Computed values

crystal	space group	theory	result
Ag2CoBr4	I-42m	r2SCAN+U+rVV10 shifted to the HSE06 gap	refractive index at long wavelengths 2.03; electronic permittivity 4.12; refractive index at 589 nm 2.10; birefringence at long wavelengths 0.107; birefringence at 589 nm 0.126; Abbe number 18
Y2RhGa2	C2/m	r2SCAN	elastic constant (C11) 128 GPa; elastic constant (C12) 71.3 GPa; elastic constant (C13) 49.0 GPa; elastic constant (C22) 131 GPa; elastic constant (C23) 75.0 GPa; elastic constant (C33) 148 GPa
SnSb3As	Cc	r2SCAN+rVV10	electrons per atom (filled shells, Sb 5p) 3.1; band centre from the valence band top (filled shells, Sb 5p) -2.76 eV; electrons per atom (filled shells, As 4s) 1.8; band centre from the valence band top (filled shells, As 4s) -10.59 eV; electrons per atom (filled shells, As 4p) 3.4; band centre from the valence band top (filled shells, As 4p) -2.99 eV
α-WB	-	r2SCAN	states at the Fermi level 0.28 per eV per atom
Cu2Au4Zn	I4/mmm	r2SCAN	electrons per atom (filled shells, Cu 3d) 9.8; band centre from the Fermi level (filled shells, Cu 3d) -2.56 eV; electrons per atom (filled shells, Au 5d) 9.8; band centre from the Fermi level (filled shells, Au 5d) -4.68 eV; electrons per atom (filled shells, Zn 3d) 10; band centre from the Fermi level (filled shells, Zn 3d) -7.81 eV
TiTeSe	P21/m	r2SCAN+rVV10	interband ε2 (0.5 eV) 16; interband ε2 (0.75 eV) 24; interband ε2 (1 eV) 25; interband ε2 (1.25 eV) 22; interband ε2 (1.5 eV) 17; interband ε2 (2 eV) 7.4
Co2SnP	Pmmn	r2SCAN	electrons per atom (filled shells, Co 3d) 8.0; band centre from the Fermi level (filled shells, Co 3d) -2.21 eV; electrons per atom (filled shells, Sn 5s) 1.5; band centre from the Fermi level (filled shells, Sn 5s) -7.83 eV; electrons per atom (filled shells, Sn 5p) 2.6; band centre from the Fermi level (filled shells, Sn 5p) -3.96 eV
Co4IrGa5	P4/mmm	r2SCAN	mean Bader basin volume (Co) 12.0 Å³; mean Bader basin volume (Ir) 17.7 Å³; mean Bader basin volume (Ga) 11.1 Å³
Rb2Sr(TeO3)2	R-3m	r2SCAN	electron mass (in the ab plane) 1.3 m_e; electron mass (along c) 12 m_e
Y4RuCu2Zn	R-3m	r2SCAN	quadrupole coupling size (Cu) 1.26 MHz; highest NQR line (Cu) 0.631 MHz; field gradient Vzz (Zn) -0.75 ×10²¹ V/m²; field gradient's asymmetry (Zn) 0.00; quadrupole coupling size (Zn) 2.21 MHz; highest NQR line (Zn) 0.662 MHz
MnSe	P4/nmm	r2SCAN+rVV10	gap slope with pressure -159 meV/GPa; theoretical gap slope with log volume 3.11 eV; theoretical least direct gap slope with log volume 3.55 eV; log moment slope with log volume 0.06; hydrostatic bulk modulus 19.5 GPa
PbGe2Br6	C2/m	HSE06	theoretical band gap 3.0 eV